1. m-HfO₂, C_O defect, O site, CN = 3 (Hf), d_avg = 2.08 Å, M = 1 μB (q = +5), 0 μB (q = +4): DFT (r2SCAN) (remark: it has rearranged away from the named sites; one charge is never the lowest (negative U); such values missed their lab check) relaxation energy (charge +4, from the geometry of charge +5) 2.90 eV